formula; system; method; remark; vacancy creation energy referred to O2 at 0 K, with no correction [eV]
metal-ferroelectric-metal stack of (111)-oriented Pca2_1 Hf0.5Zr0.5O2 and Rh(111) electrodes at zero bias; 6 cation planes thick, ordered alloy, fcc Rh strained to fit the film, abrupt single-domain model, polarization counted from cubic fluorite, polarized from bottom to top, with one O vacancy just above cation plane 5 from the bottom (by its place in the cubic fluorite), on a site that is threefold in the bulk, one per 45 Å², neutral cell; PBEsol with a finer k-mesh on r2SCAN+rVV10 geometries; "not checked against measurements; the defect is spread over several sites"; 4.60
(001)-oriented polar orthorhombic Hf0.5Zr0.5O2 (space group Pca2_1) between short-circuited (110)-oriented molybdenum electrodes; 8 cation planes thick, ordered alloy, bcc Mo strained to fit the film, abrupt single-domain model, polarization counted from cubic fluorite, polarized from bottom to top, with one O vacancy between cation planes 6 and 7 from the bottom, on a site that is fourfold in the bulk, one per 79 Å², neutral cell; PBEsol with a finer k-mesh on r2SCAN+rVV10 geometries; not checked against measurements; 5.79
ferroelectric Pca2_1 Hf0.5Zr0.5O2(001) film sandwiched between Ti-terminated TiN(111) electrodes under short-circuit conditions; 8 cation planes thick, ordered alloy, rock-salt TiN strained to fit the film, abrupt single-domain model, polarization counted from cubic fluorite, polarized from bottom to top, with one O vacancy between cation planes 3 and 4 from the bottom, on a site that is threefold in the bulk, one per 79 Å², neutral cell; RPBE on r2SCAN+rVV10 geometries; "not checked against measurements; the film became distorted at an interface"; 5.73
(111)-oriented polar orthorhombic Hf0.5Zr0.5O2 (space group Pca2_1) between short-circuited (0001)-oriented ruthenium electrodes; 6 cation planes thick, ordered alloy, hcp Ru strained to fit the film, abrupt single-domain model, polarization counted from cubic fluorite, polarized from bottom to top, with one O vacancy just above cation plane 4 from the bottom (by its place in the cubic fluorite), on a site that is fourfold in the bulk, one per 45 Å², neutral cell; RPBE on r2SCAN+rVV10 geometries; not checked against measurements; 5.47